{"formula": "WPtAu", "sg": "I4mm, No. 107", "xc": "DFT (PBEsol)", "remark": "doubtful", "c-axis Drude plasma frequency [eV]": 5.160}
{"formula": "BaAgAl3", "sg": "I4mm, No. 107", "case": "same cell size and shape as BaAgGa3", "xc": "DFT (r2SCAN)", "remark": "doubtful", "c-axis Drude plasma frequency [eV]": 4.344}
{"formula": "SrLiO2", "sg": "P4/mmm", "case": "on the lattice of SrAgO2", "xc": "r2SCAN+D3(BJ)-ATM", "remark": "doubtful", "c-axis Drude plasma frequency [eV]": 1.169, "c-axis resistivity scaling figure of merit (ρ0λ) [10⁻¹⁶ Ω m²]": 49.32}
{"formula": "Ga2NAs", "sg": "P3m1, No. 156", "xc": "DFT (r2SCAN)", "remark": "doubtful", "c-axis Drude plasma frequency [eV]": 1.791, "c-axis resistivity scaling figure of merit (ρ0λ) [10⁻¹⁶ Ω m²]": 103.7}
{"formula": "NiCu", "sg": "I4_1/amd, No. 141", "case": "same cell size and shape as AuCu", "xc": "DFT (PBEsol)", "c-axis Drude plasma frequency [eV]": 4.358, "direction-averaged resistivity scaling figure of merit (ρ0λ) [10⁻¹⁶ Ω m²]": 9.148, "ρλ figure of merit for basal-plane transport [10⁻¹⁶ Ω m²]": 9.017, "c-axis resistivity scaling figure of merit (ρ0λ) [10⁻¹⁶ Ω m²]": 9.423}
{"formula": "AlB2-type TiB2", "xc": "DFT (r2SCAN)", "remark": "doubtful", "c-axis Drude plasma frequency [eV]": 3.516}
{"formula": "V2In", "sg": "I4/mmm, No. 139", "xc": "DFT (r2SCAN)", "remark": "doubtful", "c-axis Drude plasma frequency [eV]": 2.176, "c-axis resistivity scaling figure of merit (ρ0λ) [10⁻¹⁶ Ω m²]": 47.07}
{"formula": "GaSnO2", "sg": "R-3m, No. 166", "xc": "DFT (PBEsol)", "remark": "doubtful", "c-axis Drude plasma frequency [eV]": 1.941, "c-axis resistivity scaling figure of merit (ρ0λ) [10⁻¹⁶ Ω m²]": 140.4}
{"formula": "YNbGa", "sg": "P4/nmm, No. 129", "case": "same cell size and shape as YNbSi", "xc": "DFT (r2SCAN)", "remark": "doubtful", "c-axis Drude plasma frequency [eV]": 2.157, "c-axis resistivity scaling figure of merit (ρ0λ) [10⁻¹⁶ Ω m²]": 42.10}
{"formula": "HfTiTaPd", "sg": "P4mm, No. 99", "xc": "DFT (PBEsol)", "remark": "doubtful", "c-axis Drude plasma frequency [eV]": 3.879, "c-axis resistivity scaling figure of merit (ρ0λ) [10⁻¹⁶ Ω m²]": 14.35}
{"formula": "La2Zn3", "sg": "P-3m1", "case": "on the lattice of Sr2Zn3", "xc": "DFT (PBEsol)", "remark": "doubtful", "c-axis Drude plasma frequency [eV]": 1.832}
{"formula": "Ta3Cu2", "sg": "I4/mmm", "xc": "DFT (PBEsol)", "remark": "doubtful", "c-axis Drude plasma frequency [eV]": 3.338}